[r²SCAN+U+rVV10] Co2HfO6Sn (#73): cell volume per atom = 11.6 Å^3/atom
[HSE06 hybrid DFT] AgAuF5 (C2): calculated bandgap energy = 2.73 eV
[r2SCAN meta-GGA] FeGe3Mn5 (#193): shear modulus = 46 GPa, E-modulus = 119 GPa
[r2SCAN meta-GGA] BN (P63/mmc), (0001) surface: surface energy = 0.06 J m-2
[r²SCAN+U+rVV10] Cu3Cr2F17 (P2/c): mass density = 4.15 g/cm^3, energy relative to competing phases = 5 meV/atom
[r²SCAN+rVV10] NO5Ta (#63): net magnetic moment μ = 0.00 μ_B/atom
[r²SCAN+rVV10] Cu3FeIn2Te6 (P-4m2), (103) surface (remark: may be polar): surface energy = 0.49 J m-2
[r²SCAN+U] O6Sc3W (#206): maximum on-site magnetic moment = 1.51 Bohr magnetons, net magnetization = 0.00 T, energy gain of the FM state over the most stable alternative spin configuration = -10 meV per magnetic atom
[r²SCAN+rVV10] Cu2Ge2MoTe5 (P-1): ΔE_f = -0.09 eV/atom
[r2SCAN meta-GGA] CrMn3TiZr(11-20) slab (#186): work function = 4.02 eV
[r²SCAN+DMFT at 600 K with U = 4.5 eV] Mo2O4Zn (#227), u: 4.5, double counting: following, bands: r2scan, kelvin: 600: magnetic-ion character at the poorer band edge in DMFT, set to 0 if gapless or if a wide band determines the gap = 83 %
[r²SCAN+U] hexagonal tungsten bronze F3Fe(1 1 0) slab: surface energy = 0.41 J m-2